Bi6SeS5Te3 (Cm, monoclinic) by rev-vdW-DF2 => E_mix (ref. Bi2Se2Te and Bi2S2Te, both R-3m) 0.570 meV atom⁻¹